Calculated properties

With RPBE, we obtain for substitutional Ni at the Ir site of the Σ5 (310)[001] symmetric tilt grain boundary in CsCl-type IrAl (Γ = 1/0.85 atoms/nm²) (remark: not checked against measurements) an E_seg at the most stable segregation site, relative to a substitutional site in bulk IrAl (negative if bound) of -0.26 eV.